{"compound": "CH2NCH on (110)-oriented tetragonal MoSi2 with a mixed Mo/Si terminating layer", "method": "r²SCAN+rVV10//rev-vdW-DF2", "remark": "the same calculation in rev-vdW-DF2 missed its lab check", "formation energy taking CH4(g), NH3(g) and H2(g) as reference states [eV]": 2.41}
{"compound": "CH3N adsorbed on the Co/Si termination of CoSi(100)", "method": "rev-vdW-DF2", "remark": "this method missed its lab check", "formation energy taking CH4(g), NH3(g) and H2(g) as reference states [eV]": 0.59}
{"compound": "single N-for-O substitution in an amorphous InGaZnO4 model obtained by cooling at 3 K ps⁻¹", "system": "fourfold-coordinated O site, originally 1.96 Å from Zn, 2.02 Å from Ga, 2.19 and 2.26 Å from two In, Fermi level at the bottom of the conduction band, ½N2 and ½O2 as references", "method": "HSE06 (relaxed in HSE06)", "remark": "a learned potential made the glass; not checked against measurements, and a related check on crystals missed; one site in one model", "E_form, charge state +1 [eV]": 5.60, "E_form, charge state 0 [eV]": 4.84, "E_form, charge state -1 [eV]": 3.66}
{"compound": "amorphous indium gallium oxide (1:2 In:Ga) with one O replaced by N", "system": "O position with first-shell Ga at 1.88, 1.91, 1.95 Å in the undefected host, EF at the CB minimum, (1/2)N2 and (1/2)O2 as energy references", "method": "DD-PBE0", "remark": "a learned potential made the glass; not checked against measurements, and a related check on crystals missed; a single hole may be bound too weakly; one site in one model", "E_form, charge state 0 [eV]": 4.39}
{"compound": "CH3CH(CH3)NCH adsorbed on the Al/Ni termination of NiAl(110)", "method": "r²SCAN+rVV10//rev-vdW-DF2", "remark": "the same calculation in rev-vdW-DF2 missed its lab check", "formation energy taking CH4(g), NH3(g) and H2(g) as reference states [eV]": 3.39}
{"compound": "Mo2N(001) slab (β phase, Mo/N termination) with Mo(NH3)(CO)4 adsorbed", "method": "RPBE//rev-vdW-DF2", "remark": "the same calculation in rev-vdW-DF2 missed its lab check", "formation energy (reference states: Mo(s), CH4(g), H2O(g), NH3(g), H2(g)) [eV]": 6.10}
{"compound": "N on O's site in amorphous In-Ga-Zn oxide (In:Ga:Zn = 1:1:2)", "system": "at an O site originally bonded to Zn at 1.94 Å, Zn at 2.00 Å, In at 2.12 Å, Ga at 2.14 Å, Fermi level at the conduction band minimum, against ½N2 and ½O2", "method": "HSE06 (relaxed in HSE06)", "remark": "a learned potential made the glass; not checked against measurements, and a related check on crystals missed; one site in one model", "E_form, charge state +1 [eV]": 6.07, "E_form, charge state 0 [eV]": 4.70, "E_form, charge state -1 [eV]": 3.36}
{"compound": "near-interface N vacancy in SiO2/Si3N4", "system": "depth 2.4 Å from interface 2 into amorphous Si3N4, site bonded to 3 Si, EF at VBM(a-Si3N4), relative to gas-phase N2 molecules", "method": "HISS", "remark": "one site in one model; not checked against measurements", "E_form(q = +1) [eV]": 2.73, "E_form(q = 0) [eV]": 5.67, "E_form(q = -1) [eV]": 8.94}
{"compound": "CCHCHCCC adsorbed on the Al/Ir termination of IrAl(110)", "method": "optB88-vdW//rev-vdW-DF2", "remark": "the same calculation in rev-vdW-DF2 missed its lab check", "formation energy referenced to gas-phase CH4 and H2 [eV]": 8.52}
{"compound": "Si-terminated IrSi(011) slab (axes b < a < c) carrying adsorbed OSiO", "method": "r²SCAN+rVV10//rev-vdW-DF2", "remark": "the same calculation in rev-vdW-DF2 missed its lab check", "formation energy taking H2O(g), SiH4(g) and H2(g) as reference states [eV]": -3.08}
{"compound": "SiF3/W(110)", "method": "r²SCAN+rVV10//rev-vdW-DF2", "remark": "the same calculation in rev-vdW-DF2 missed its lab check", "formation energy taking HF(g), SiH4(g) and H2(g) as reference states [eV]": -5.52}
{"compound": "Ru(PF3)/Ru(0001)", "method": "rev-vdW-DF2", "remark": "this method missed its lab check; a bond is so stretched that an adsorbate may be little more than its pieces; a ligand is bound by another atom than usual", "ΔEf [Ru(s), HF(g), PH3(g), H2(g) reference] [eV]": -1.83}
{"compound": "O vacancy near the amorphous HfO2/amorphous InGaZnO4 interface", "system": "interface 2, depth 5.2 Å into a-InGaZnO4, CN(Ga) = 1, CN(In) = 2, Fermi energy at the a-InGaZnO4 VBM, molecular O2 as reference", "method": "DFT-HSE06", "remark": "one site in one model; includes a wider rearrangement of the stack; not converged with the cell's size; a lower structure may be missing; not checked against measurements", "E_form(q = +2) [eV]": -2.10}
{"compound": "CH3CH2CH2C on the Ni/Si-terminated NiSi(010) surface (b < a < c setting)", "method": "RPBE//rev-vdW-DF2", "remark": "the same calculation in rev-vdW-DF2 missed its lab check", "formation energy referenced to gas-phase CH4 and H2 [eV]": 3.71}
{"compound": "CH3N(CH3)CH2CH(O)N(CH3)CH3/Co(0001)", "method": "rev-vdW-DF2", "remark": "this method missed its lab check", "formation energy (gas-phase reference states: CH4, NH3, H2O, H2) [eV]": 4.59}
{"compound": "CCH2CH2CCCHCHC/Ir(111)", "method": "optB88-vdW//rev-vdW-DF2", "remark": "the same calculation in rev-vdW-DF2 missed its lab check", "formation energy referenced to gas-phase CH4 and H2 [eV]": 6.93}
{"compound": "Si-precovered Rh(111) (15.9 Si per nm²) with adsorbed CH", "system": "lateral cell area: 1.01 nm²", "method": "rev-vdW-DF2", "remark": "this method missed its lab check on clean surfaces", "formation energy referenced to gas-phase CH4 and H2 [eV]": 1.02, "adsorption energy difference from the bare surface (positive if weaker) [eV]": 0.43}
{"compound": "atomic N on C-precovered Mo(321) (9.0 C/nm²)", "system": "lateral cell area: 1.11 nm²", "method": "rev-vdW-DF2", "remark": "this method missed its lab check on clean surfaces; the surface itself rearranges; the search may have missed a lower arrangement of the layer; may include a further rebuilding of the surface", "formation energy referenced to gas-phase NH3 and H2 [eV]": -0.49, "adsorption energy difference from the bare surface (positive if weaker) [eV]": 0.36}
{"compound": "N vacancy in the interfacial region of pseudomorphic Al0.25Ga0.75N on GaN(0001)", "system": "4.2 Å into the GaN from interface 1, the Ga face, (0001), of GaN against Al0.25Ga0.75N, at a site bonded to 4 Ga, Fermi level at the VBM of GaN, against N2 molecules", "method": "DFT-r2SCAN", "remark": "one site in one model; not checked against measurements", "E_form(q = +3) [eV]": 2.00, "E_form(q = +2) [eV]": 1.94, "E_form(q = +1) [eV]": 1.83, "E_form(q = 0) [eV]": 4.27, "E_form(q = -1) [eV]": 6.86}
{"compound": "N on O's site in amorphous In2O3", "system": "at an O site originally bonded to In at 2.06 Å, In at 2.13 Å, In at 2.21 Å, In at 2.44 Å, Fermi level at the conduction band minimum, against ½N2 and ½O2", "method": "HISS", "remark": "a learned potential made the glass; not checked against measurements, and a related check on crystals missed; a single hole may be bound too weakly; one site in one model", "E_form, charge state 0 [eV]": 5.05}
{"compound": "W(CO)5 adsorbed on Si-terminated tetragonal WSi2(112)", "method": "RPBE//rev-vdW-DF2", "remark": "the same calculation in rev-vdW-DF2 missed its lab check", "ΔEf [W(s), CH4(g), H2O(g), H2(g) reference] [eV]": 10.34}
{"compound": "molecular O2 interstitial defect in amorphous InZnO (In/Zn = 1/5)", "system": "void-adjacent sites (mean), Fermi energy at the CB minimum, w.r.t. O2 gas", "method": "HSE06 (relaxed in HSE06)", "remark": "a learned potential made the glass; not checked against measurements, and a related check on crystals missed; without dispersion", "E_form, charge state -1 [eV]": 0.56, "E_form, charge state -2 [eV]": 0.20}
{"compound": "N-vacancy defect near the interface between Si4O5N2 and Si(001)", "system": "4.1 Å into a-Si4O5N2 from interface 1, 3 Si neighbors, EF = E_VBM(Si), N2 molecule reference", "method": "HISS", "remark": "one site in one model; the defect moves or rebonds away from this site; not checked against measurements", "E_form(q = -1) [eV]": 6.26}
{"compound": "interstitial O in amorphous In-Ga-Zn-O with an In:Ga:Zn atomic ratio of 2:1:2", "system": "at a site where it rests at charge 0 as a peroxide ion, with O bonded to Ga at 1.93 Å, In at 2.32 Å, In at 2.50 Å, and O bonded to Ga at 1.99 Å, Zn at 2.05 Å, Fermi level at the conduction band minimum, against ½O2", "method": "HISS", "remark": "a learned potential made the glass; not checked against measurements, and a related check on crystals missed; a single hole may be bound too weakly; one site in one model; includes a lasting rearrangement of the glass", "E_form, charge state -1 [eV]": 0.19}